| compound | space group | system | functional | remark | result |
|---|---|---|---|---|---|
| sapphire (alumina) | - | Sb substituting for Al (Sb_Al), charge +2, atom: O with 3 Al at 1.89 to 2.06 Å and 1 Sb at 1.93 Å, 1.9 Å from the defect | HSE06 ΔSCF on r2SCAN geometries | such values missed their lab check | O 1s core-level binding energy shift from the defect-free crystal 1.74 eV |
| amorphous Si3N4 | - | reaction Si-N + NH3 → Si-NH2 + H-N of one molecule with one Si-N bond, at one 1.74 Å bond picked as typical, with the attacked Si bonded to 4 N, and the leaving N to 3 Si at angles of 118° and 124° to the bond | r2SCAN+rVV10 | barely checked against measurements; a learned potential made the glass; other bonds change too; probably about 0.2 eV too low, to judge by coupled cluster on molecules; the highest of 2 saddles; includes the molecule's move from another atom, where it may react more easily; the attacked bond doesn't fully break; a higher saddle may lie on the way | ETS − E(lowest state of the molecule beside the bond) 1.43 eV |
| clean Si(001)-2×1 | - | band of the bend of SiH bonded to two Cl and Si (the higher in wavenumber of 2 such; one mode per cell) at the reacting site after the step SiH2Cl2(g) → SiHCl2* + H* (at the two atoms of one dimer (bare Si and bare Si)), 2.4 nm² cell | rev-vdW-DF2 | the product may have lower forms | harmonic wavenumber 745 1/cm |
| alpha-quartz SiO2 | P3221 | vacancy of O next to a vacancy of O, charge -1, spin 1/2, about C2 symmetry, nucleus: O with 2 Si at 1.59 to 1.68 Å, 1.68 Å from the atom with the most spin, mean of 2 alike | r2SCAN on HSE06 geometries | - | ¹⁷O quadrupole coupling constant -5.38 MHz; Voronoi spin population of the atom 0.022 electrons |
| InGaZnO4 (amorphous, low density, 5.53 g/cm³) | - | O atom (bonded to 1 Ga and 3 Zn; 3.15 Å from the defect) at interstitial H (charge -1; as a hydroxyl; nearest metals Zn at 2.5 Å, Zn at 2.5 Å, Zn at 2.7 Å, Zn at 3.2 Å and Zn at 3.6 Å) | DFT (r2SCAN) | such values missed their lab check; a learned potential made the glass; it may ionize in a larger cell; metals trap two of the electrons, and in HSE06 such forms are almost never as stable as charge +1; includes a lasting rearrangement of the glass | nuclear quadrupole coupling constant C_Q of ¹⁷O -2.45 MHz; asymmetry parameter of the nuclear quadrupole interaction 0.56 |
| N occupying the oxygen site in a-Ga2O3 | - | O site, first coordination shell in the undefected structure: 3 Ga at 1.82, 1.87, 2.16 Å | DFT (r2SCAN) | a learned potential made the glass; not checked against measurements, and a related check on crystals missed; one site in one model | energy change on filling the oxygen vacancy from ½N2 (charge 0 before and -1 after, Fermi level at the conduction band edge, negative if favourable) -0.79 eV; energy change on filling the oxygen vacancy from ½N2 (charge +2 before and -1 after, Fermi level at the conduction band edge, negative if favourable) -1.67 eV |
| gas-phase dissociative ionization e⁻ + SiCl2(NCMe) → SiCl(NCMe)⁺ + Cl + 2 e⁻ | - | NCMe: acetonitrile | ωB97M-V//ωB97X-D3(BJ) | not checked against measurements | thermodynamic threshold energy at 0 K 10.10 eV |
| a C vacancy near the interface of SiO2 on 4H-SiC(11-20) | - | 3.8 Å into the 4H-SiC from interface 2, at a site bonded to 4 Si | hybrid DFT (HSE06) | one site in one model | integrated spin density in charge state -1 1 μB; shortest Si–Si internuclear distance across the vacancy with defect charge q = -1 2.54 Å; largest Hirshfeld atomic magnetic moment, on Si, in charge state -1 0.32 μB |
| single Si vacancy in the near-interface region of Si4O5N2 on (001)-oriented Si | - | site with 4 bonded Si neighbours, 1.8 Å into Si from interface 2 | hybrid DFT (HSE06) | one site in one model; one charge is only metastable; includes a wider rearrangement of the stack; not converged with the cell's size; this method missed its lab check | trap energy ET − EV for the +1/0 transition, with respect to the a-Si4O5N2 valence band 2.03 eV; trap depth below the conduction band of amorphous Si4O5N2, +1/0 transition 3.97 eV; Et − Ev (-1/-2), Si 1.25 eV; distance of the (-1/-2) trap level below EC of Si -0.12 eV; trap energy ET − EV for the -1/-2 transition, with respect to the a-Si4O5N2 valence band 3.46 eV; trap depth below the conduction band of amorphous Si4O5N2, -1/-2 transition 2.54 eV |
| benzaldehyde adsorbed on Ru(0001), with a quarter layer of O in hcp hollows (2×2) | - | molecularly adsorbed at 0.99 per nm² | rev-vdW-DF2 | a bond of the surface opens | closest bonding distance of adsorbate O to surface Ru 2.03 Å |
| H_i in the interfacial region of Al2O3 on Si(001) | - | 6.4 Å into the amorphous Al2O3 from interface 2, the lower (001) face of Si against Al2O3, bonded to 1 O at charge +1, bonded to 2 Al at charge -1 | HISS | one site in one model; shallow levels aren't counted | preferred charge state for a Fermi level at the Si valence-band edge 1 e; stable charge state with the Fermi level at the conduction band minimum of Si -1 e |
| the gas-phase dissociative electron attachment e⁻ + CBr3I → CBr2I⁻ + Br | - | - | PBE0-D3(BJ)//ωB97X-D3(BJ) | not checked against measurements | thermodynamic threshold energy at 0 K -0.08 eV |
| an O vacancy near the interface of SiO2 on GaN(1-100) | - | 4.3 Å into the amorphous SiO2 from interface 2, at a site bonded to 2 Si | HISS | one site in one model; a metastable level in HSE06; not converged with the cell's size; the same calculation in HSE06 missed its lab check | defect transition level (+2/+1) above EV of GaN 3.20 eV |
| 1,3-cyclohexadiene on the Co(0001) surface | - | chd: 1,3-cyclohexadiene | rev-vdW-DF2 | - | ΔZPVE on adsorption -0.05 eV; sum of net atomic Bader charges over the adsorbate -0.43 e; ΔΦ_ads at an area of 0.85 nm² per adsorbate -1.20 eV; highest harmonic wavenumber of the adsorbate 3025 1/cm |
| gas-phase dissociative ionization e⁻ + HfCl2(NMe2)2 → HfCl(NMe2)2⁺ + Cl + 2 e⁻ | - | - | ωB97M-V//ωB97X-D3(BJ) | not checked against measurements | thermodynamic threshold energy at 0 K 11.49 eV |
| sigma-3 asymmetric tilt grain boundary (55-7)/(-1-13) with tilt axis [1-10] in fcc Cu | - | - | PBEsol + Landauer transport | the same calculation in r2SCAN missed its lab check | specific resistance (resistance × area) 0.118 fΩ m²; mean electron reflectivity seen from the (55-7) grain 10.9 %; mean electron reflectivity seen from the (-1-13) grain 12.5 %; area-normalized Landauer conductance 0.9950 ×10¹⁵ S/m² |
| tetragonal BaTiO3 | P4mm | S on O's site, on the 1b site with 2 Ti neighbours at a mean 2.05 Å | r2SCAN with HSE06 band edges | the perfect host is probably unstable at 0 K | most positive thermodynamically stable charge state 3 e; lowest stable charge state q 0.00 e |
| InP | F-43m | 90° Shockley partial, Burgers vector 1/6⟨112⟩, line along ⟨110⟩, glide plane (111), core structure: glide set, with the single-period reconstruction, dipole array with cores 20 Å apart | HSE06 on r2SCAN geometries | not checked against measurements | average line energy of the In- and P-terminated dislocation cores, sum of core, elastic strain and fault terms 0.527 eV/Å |
| elementary step Al(N(CH3)2)2(Me-amd)* → Al(N(CH3)2)2* + Me-amd* on the mixed Al/Ir termination of IrAl(110) | - | Me-amd: N,N'-dimethylacetamidinate | optB88-vdW//rev-vdW-DF2 | the same calculation in rev-vdW-DF2 missed its lab check | intrinsic activation energy of the surface step, from the adsorbed reactant 0.77 eV; ETS relative to the gas-phase reactant -2.25 eV |
| amorphous HfO2 bearing 6.7 OH per nm², with adsorbed CH2 | - | coverage 0.84 per nm², reacted: CH3 (with H from the surface, on O) | ωB97M-V//r2SCAN+rVV10 | not checked against measurements; one small patch, and a learned potential made the glass; other products may be lower | adsorption energy of the reacted state relative to the gas-phase molecule (negative if exothermic) -4.08 eV |
| D019 MoRh3 | P63/mmc, hexagonal | r2SCAN-optimized geometry | DFT (r2SCAN) | - | (ρ₀λ)_a, constant mean free path 9.77 ×10⁻¹⁶ Ω m²; ρ₀λ product along c (constant mean free path approximation) 7.74 ×10⁻¹⁶ Ω m²; resistivity × mean free path (constant MFP, based on direction-averaged conductivity) 8.99 ×10⁻¹⁶ Ω m² |
| a free-standing (101) film of 8 cation layers cut from monoclinic (P21/c) Hf0.5Zr0.5O2 | - | Hf and Zr in alternate planes, bare | r2SCAN+rVV10 | not checked against measurements; the k-mesh can miss a band edge | mean IE of the two faces 6.36 eV; mean electron affinity of the two faces 1.73 eV; theoretical VBM–CBM gap (counting any surface states) 4.62 eV |
| Al(CH3)3Cl_ads → Al(CH3)3_ads + Cl_ads on aluminum-terminated Al3Ti(110) | - | - | r2SCAN+rVV10//rev-vdW-DF2 | the same calculation in rev-vdW-DF2 missed its lab check; only an estimate, as no saddle converged | intrinsic activation energy of the surface step, from the adsorbed reactant 0.35 eV |
| near-interface Ge dangling bond with two O and one Ge back-bonds at GeO2 on Ge(001) (model 2) | - | 1.2 Å into the a-GeO2 from interface 1 | DFT (r2SCAN) | one site in one model; shallow levels aren't counted | preferred charge state for a Fermi level at the Ge valence-band edge 1 e; stable charge state with the Fermi level at the conduction band minimum of Ge -1 e |
| polar orthorhombic (Pca21) HfO2 with Y on 6.25% of the cation sites and F on 3.12% of the anion sites | - | σ = 0, single SQS configuration, Hf30Y2O62F2 | DFT (r2SCAN) | not checked against measurements | orientationally averaged ε∞ 4.60 |
| Zn substitution for Ti at the (011) TB of C54 TiSi2 | - | 1.13 nm² of boundary area per solute atom, cell axes in order of increasing length a, b, c | RPBE | not checked against measurements; the fracture surfaces are metastable | Rice-Wang ΔW_sep per solute, most favorable free-surface site on either side of the fracture (< 0 embrittling) -1.94 eV |
| model 2 of the SiO2/Si3N4 interface | - | N atom (bonded to 1 H at 1.01 Å and 2 Si at 1.72 to 1.74 Å; 3.6 Å into the amorphous Si3N4 from the interface) in a stack | hybrid DFT (HSE06) | one small model of the interface | IAO-derived net atomic charge q(N) in the ground state -1.04 e |
| bare TiN film surface, (100) orientation | - | reaction HfCl4 → HfCl3* + Cl* (dissociative adsorption), surface supercell of 1.16 nm² | rev-vdW-DF2//r2SCAN+rVV10 | not checked against measurements | energy of adsorption before reaction, with negative values for bound states -3.20 eV |
| adsorbed Al(CH3CH(CH2)CH3)2F on the Al–Co-terminated (110) surface of CoAl | - | - | detailed balance with unit sticking on optB88-vdW//rev-vdW-DF2 | the same calculation in rev-vdW-DF2 missed its lab check on binding energies; some starts fell apart, so it may be short-lived | log10 k_des(200 °C) in s⁻¹ -2.9; log10 k_des(300 °C) in s⁻¹ 1.0; log10 k_des(400 °C) in s⁻¹ 3.7 |
| gas-phase reaction PMe2(NEt2) → PMe2 + NEt2 | - | - | ωB97M(2)//PBE0-D3(BJ) | not checked against measurements | BDE_298 294.8 kJ/mol |
| MoCl⁺ + Cl dissociation pathway of isolated MoCl2⁺ | - | - | ωB97M-V//ωB97X-D3(BJ) | not checked against measurements | energy of dissociation at 0 K 3.24 eV |
| gas-phase dissociative ionization e⁻ + Mo(O)EtCl → MoEtCl⁺ + O + 2 e⁻ | - | - | CCSD(T)//ωB97X-D3(BJ) | not checked against measurements; some of this molecule's thresholds have a large triples correction; a ground state's spin is unsure | thermodynamic threshold energy at 0 K 14.24 eV |